Calculated properties

pyrite-type CdSe2 (Pa-3), +2% biaxial strain in the (001) plane by DFT-PBE => electron effective mass 0.43 electron masses